First-principles data

Crystal, Space group, Case, Method, Remark, Result, experiment
K2OsZnC6N6, "Fm-3m, #225", -, HSE06, -, computed lowest direct bandgap 5.037 eV; optical transition energy (median) 9.845 eV, -
Au4BrCl3, Amm2, -, r2SCAN, -, computed lowest direct bandgap 0.977 eV, -
Zn2As3Br, "C2/c, #15", -, N12-SX, -, computed lowest direct bandgap 2.394 eV, -
HgCd3S3Te, R3m, on the lattice of HgZn3S3Te, HISS, -, computed lowest direct bandgap 0.560 eV, -
F, "Cmce, #64", at 2 GPa, LDA, -, computed lowest direct bandgap 2.547 eV, -
KLaTe2, R-3m, -, rVV10, -, computed lowest direct bandgap 1.965 eV, -
Au2SnS2Se, Cmc21, -, PBEsol, -, computed lowest direct bandgap 1.249 eV, -
ordered In0.25Ga0.75Sb, "R3m, #160", -, HSE06, -, computed lowest direct bandgap 0.359 eV; hole effective mass mh* harmonically averaged over directions 0.068 mₑ, "In0.25Ga0.75Sb (alloy, F-43m): band gap = 0.5 eV (polycrystal, 300 K, electrical and optical)"
AgAuCl4, "C2/c, #15", "(001) in-plane biaxial strain of +2%, no out-of-plane cell relaxation", r2SCAN+D3(BJ), -, computed lowest direct bandgap 0.847 eV, -
Ba2AgCuP2, P-6m2, -, HSE06, doubtful, computed lowest direct bandgap 1.082 eV, -
ordered Ga0.8Al0.2Sb, "I-4, #82", -, HSE06, -, computed lowest direct bandgap 1.053 eV, "Ga0.8Al0.2Sb (alloy, F-43m): band gap = 0.94 eV (300 K, cast ingot, p-type 8.6e17 to 2.8e18 cm-3, optical)"
Ga3Al2N2P3, I-4m2, -, r2SCAN+SOC, -, computed lowest direct bandgap 0.359 eV, -
InAlS3, "R32, #155", -, N12-SX, -, computed lowest direct bandgap 2.866 eV, -
Zn6HgS6Se, "R3m, #160", -, HSE06, -, computed lowest direct bandgap 1.911 eV, -
ScZn3GaO6, "R3m, #160", -, r2SCAN, -, computed lowest direct bandgap 2.141 eV, -
ordered Ga0.5Al0.5P0.5As0.5, "R3m, #160", at the lattice parameters of InAlPAs, HSE06, -, computed lowest direct bandgap 1.398 eV, -